Computed values

unimolecular rate theory on CCSD(T)//PBE0-D3(BJ) gives gaseous AlF (10 Pa in 100 Pa of N2) (remark: the same calculation in ωB97M-V missed its lab check on main-group rates) a log10 of an upper bound on the total one-step unimolecular decomposition rate in s⁻¹ at 100 °C of -86.1, a log10 of an upper bound on the total one-step unimolecular decomposition rate in s⁻¹ at 200 °C of -66.5, a log10 of an upper bound on the total one-step unimolecular decomposition rate in s⁻¹ at 300 °C of -53.7 and a log10 of an upper bound on the total one-step unimolecular decomposition rate in s⁻¹ at 400 °C of -44.7.
unimolecular rate theory on ωB97M-V//PBE0-D3(BJ) predicts that gaseous SiBr3Cl (10 Pa in 100 Pa of N2) (remark: this method missed its lab check on main-group rates) has a log10 of an upper bound on the total one-step unimolecular decomposition rate in s⁻¹ at 100 °C of -34.2, a log10 of an upper bound on the total one-step unimolecular decomposition rate in s⁻¹ at 200 °C of -23.8, a log10 of an upper bound on the total one-step unimolecular decomposition rate in s⁻¹ at 300 °C of -17.1 and a log10 of an upper bound on the total one-step unimolecular decomposition rate in s⁻¹ at 400 °C of -12.6.
unimolecular rate theory on ωB97M-V//PBE0-D3(BJ) gives gaseous NHNH (10 Pa in 100 Pa of N2) (remark: this method missed its lab check on main-group rates; faster routes may be missing) a log10 of an upper bound on the total one-step unimolecular decomposition rate in s⁻¹ at 100 °C of -26.1, a log10 of an upper bound on the total one-step unimolecular decomposition rate in s⁻¹ at 200 °C of -18.5, a log10 of an upper bound on the total one-step unimolecular decomposition rate in s⁻¹ at 300 °C of -13.5 and a log10 of an upper bound on the total one-step unimolecular decomposition rate in s⁻¹ at 400 °C of -10.0.
unimolecular rate theory on PBE0-D3(BJ) gives gaseous Ir(acac)(cod) (10 Pa in 100 Pa of N2, acac: acetylacetonate, cod: 1,5-cyclooctadiene) (remark: the same calculation in ωB97M-V missed its lab check on main-group rates; faster routes may be missing) a log10 of an upper bound on the total one-step unimolecular decomposition rate in s⁻¹ at 100 °C of -22.7, a log10 of an upper bound on the total one-step unimolecular decomposition rate in s⁻¹ at 200 °C of -13.3, a log10 of an upper bound on the total one-step unimolecular decomposition rate in s⁻¹ at 300 °C of -7.1, a log10 of an upper bound on the total one-step unimolecular decomposition rate in s⁻¹ at 400 °C of -2.8 and a temperature giving an upper bound of 0.01 s⁻¹ on the total first-order rate constant for one-step unimolecular decomposition of 425 °C.